First-principles data

double perovskite Sr₂AlTaO₆
functional: r2SCANh
computed direct band gap: 5.032 eV

K₂MgGeCl₆ (R-3, No. 148)
functional: AM05
computed direct band gap: 3.506 eV

In3AlP2Sb2 (Pmm2)
functional: HSE12s
computed direct band gap: 0.761 eV

Ge2As2S5 (P-3m1)
functional: rVV10
computed direct band gap: 0.779 eV

CaBiSe₃ (C2/m, No. 12), same cell size and shape as BaBiSe₃
functional: WC
computed direct band gap: 1.173 eV

RbMg₄P₃ (P4/mmm, No. 123)
functional: WC
computed direct band gap: 1.512 eV

SrCaOTe (P6₃mc, No. 186)
functional: r2SCAN+D3(BJ)-ATM
computed direct band gap: 1.960 eV

CsRbLi2Se2 (P4mm)
functional: DFT-r2SCAN
computed direct band gap: 2.974 eV